Computed values

| Formula | Space group | Functional | Result |
|---|---|---|---|
| ordered Mg0.25Zn0.25Cd0.25Hg0.25Se | I-4, #82 | GGA-PBEsol | formation energy -0.65 eV per atom |
| AlGa2NAs2 | Imm2 | r²SCAN | lowest optical phonon at the zone centre (negative if imaginary) 73.15 cm⁻¹ |